Calculated properties

Formula, System, Method, Remark, Result
reaction MoO(PhEt)* → MoO* + PhEt* on Mo(321), PhEt: ethylbenzene, harmonic transition-state theory on r²SCAN+rVV10//rev-vdW-DF2, the same calculation in rev-vdW-DF2 missed its lab check on barriers, "log10 of the forward rate constant in s⁻¹ (200 °C) 3.4; log10 of the forward rate constant in s⁻¹ (300 °C) 5.0; log10 of the forward rate constant in s⁻¹ (400 °C) 6.2; log10 of the backward rate constant in s⁻¹ (300 °C, per site at unit coverages) 5.4"
the reaction CH3CH2CH2CH2* → CH3CH2CH2CH* + H* on Si-terminated C54-TiSi2(111), -, harmonic transition-state theory on optB88-vdW//rev-vdW-DF2, the same calculation in rev-vdW-DF2 missed its lab check on barriers, "log10 of the forward rate constant in s⁻¹ (200 °C) 4.5; log10 of the forward rate constant in s⁻¹ (300 °C) 6.0; log10 of the forward rate constant in s⁻¹ (400 °C) 7.1; log10 of the backward rate constant in s⁻¹ (300 °C, per site at unit coverages) 8.7"
decomposition of surface-bound CH₂CH(CH₂)O to surface-bound CH₂CH(CH)O and hydrogen adatom on Rh(211), -, harmonic transition-state theory on RPBE//rev-vdW-DF2, -, "log10 of the forward rate constant in s⁻¹ (200 °C) 6.7; log10 of the forward rate constant in s⁻¹ (300 °C) 7.8; log10 of the forward rate constant in s⁻¹ (400 °C) 8.6; log10 of the backward rate constant in s⁻¹ (300 °C, per site at unit coverages) 6.9"
CH₃CH(a) → CH₃(a) + CH(a) at the Al-terminated Al₃Ti(110) surface, -, harmonic transition-state theory on optB88-vdW//rev-vdW-DF2, the same calculation in rev-vdW-DF2 missed its lab check on barriers, "log10 of the forward rate constant in s⁻¹ (200 °C) -0.5; log10 of the forward rate constant in s⁻¹ (300 °C) 1.9; log10 of the forward rate constant in s⁻¹ (400 °C) 3.6; log10 of the backward rate constant in s⁻¹ (300 °C, per site at unit coverages) 1.2"
bond cleavage in adsorbed CH₃CHCH yielding CH₃CCH* + H* on the Mo/Si termination of tetragonal MoSi₂(110), -, harmonic transition-state theory on RPBE//rev-vdW-DF2, -, "log10 of the forward rate constant in s⁻¹ (200 °C) 9.6; log10 of the forward rate constant in s⁻¹ (300 °C) 10.1; log10 of the forward rate constant in s⁻¹ (400 °C) 10.5; log10 of the backward rate constant in s⁻¹ (300 °C, per site at unit coverages) 6.7"
bond-breaking step that turns adsorbed Si₃H₈ into adsorbed SiH₃SiH₂SiH₂ plus hydrogen adatom on Ni/Si-terminated NiSi(111), -, harmonic transition-state theory on r²SCAN+rVV10//rev-vdW-DF2, the same calculation in rev-vdW-DF2 missed its lab check on barriers, "log10 of the forward rate constant in s⁻¹ (200 °C) 13.0; log10 of the forward rate constant in s⁻¹ (300 °C) 13.1; log10 of the forward rate constant in s⁻¹ (400 °C) 13.1; log10 of the backward rate constant in s⁻¹ (300 °C, per site at unit coverages) 1.6; log10 of the reaction probability per collision from the gas (300 °C) 0.0"
CCHCHCC(a) → CCHCHC(a) + C(a) on the ruthenium (101̄1) surface, -, harmonic transition-state theory on rev-vdW-DF2, this method missed its lab check on barriers, "log10 of the forward rate constant in s⁻¹ (200 °C) 5.2; log10 of the forward rate constant in s⁻¹ (300 °C) 6.5; log10 of the forward rate constant in s⁻¹ (400 °C) 7.5; log10 of the backward rate constant in s⁻¹ (300 °C, per site at unit coverages) -3.6"
splitting of adsorbed CO into adsorbed carbon and adsorbed O on Si-terminated Mo₃Si(110), -, harmonic transition-state theory on rev-vdW-DF2, this method missed its lab check on barriers; a much lower path may exist, "log10 of the forward rate constant in s⁻¹ (200 °C) -8.8; log10 of the forward rate constant in s⁻¹ (300 °C) -5.2; log10 of the forward rate constant in s⁻¹ (400 °C) -2.6; log10 of the backward rate constant in s⁻¹ (300 °C, per site at unit coverages) 1.4; log10 of the reaction probability per collision from the gas (300 °C) -6.7"